{"formula": "Cu3Pt4", "sg": "R3", "case": "Pd(Pt) (site 1 of 2), site fraction 1/16", "xc": "HSE06 hybrid DFT", "density of states within about 0.4 eV of the Fermi level [states/eV per atom]": 0.504}
{"formula": "ordered InAl2.5Ga0.5BP5", "sg": "Cm", "xc": "DFT (PBEsol)", "volume [Å³ per atom]": 19.6}
{"formula": "CdInPSe", "case": "(11-20) film, about 8 Å thick (on the ordered crystal's own axes), with Sb for the outermost P", "xc": "HISS", "electron affinity [eV]": 3.50}
{"formula": "KIn2ClBr2", "sg": "I4/mmm", "case": "(110) surface, 12.9 Å film", "xc": "DFT (PBEsol)", "ionization potential [eV]": 4.75}
{"formula": "NiTaSi", "sg": "P-62m", "case": "v(Ta)^{0}, 27-atom supercell, elemental reference states", "xc": "HSE06 hybrid DFT", "remark": "doubtful: it includes the strain energy of another functional's geometry", "defect formation energy [eV]": 1.70}
{"formula": "SnB2TiO6", "sg": "R-3", "case": "Ta(Ti), site fraction 1/4", "xc": "LAK", "remark": "doubtful: it includes the strain energy of another functional's geometry", "substitution energy [eV]": 1.14}
{"formula": "Sc2VAlO6", "sg": "R3", "case": "Sn substituting for V, 1 in 4", "xc": "r²SCAN+rVV10", "net spin moment of the cell [μB]": 7, "largest spin moment on one atom [μB]": 1.787}
{"formula": "CuAuBi2Te6", "sg": "Cm", "xc": "HSE06 hybrid DFT", "energy of mixing from CuBiTe3 and AuBiTe3 in the Cmc21 structure [meV/atom]": 1.288}